First-principles data

| crystal | case | theory | remark | ¹⁷O NMR quadrupolar coupling parameter C_Q [MHz] |
|---|---|---|---|---|
| amorphous InGaZnO₄ with a low mass density of 5.53 g cm⁻³ | O atom (bonded to 4 In; 3.57 Å from the defect) at interstitial H (charge -1; as a hydroxyl; nearest metals In at 2.6 Å, In at 2.7 Å, In at 2.9 Å, Ga at 3.1 Å and In at 3.3 Å) | LAK on r²SCAN geometries | such values missed their lab check; a learned potential made the glass; metals trap two of the electrons, and in HSE06 such forms are almost never as stable as charge +1 | 3.44 |